| crystal | symmetry | system | theory | result |
|---|---|---|---|---|
| molybdenum | Im-3m | Zr replacing Mo at a ⟨100⟩ dislocation of edge character, Burgers vector ⟨100⟩, line along ⟨011⟩, glide plane (011), one defect per 8.9 Å of line | PBEsol | distance from Zr to its nearest atom (in the bulk) 2.76 Å; Löwdin charge of Zr (in the bulk) -0.11 e |
| titanium | P6_3/mmc | substitutional Zr solute on the Ti site at the (0001) deformation fault (I2) | r2SCAN | distance from Zr to its nearest atom (on the site nearest the fault plane) 2.94 Å; distance from Zr to its nearest atom (far from the fault) 2.938 Å; relaxation volume (far from the fault) 6.1 Å³ |